Simulation summary

DFT-PBE run on Sc4HfZrO10 (Pm) finished: calculated max. energy gap near E_F = 4.516 eV, calculated HOMO-LUMO gap = 4.516 eV
DFT-PBE run on ordered Na0.25Li0.75H (Pm-3m), Hg_Na, 1 of 8 replaced finished: unit-cell edge length a = 4.309 Å, doped-site bond distance d_avg, averaged over the 6 nearest neighbours = 2.214 Å, relative change in mean atomic volume = 1.777 %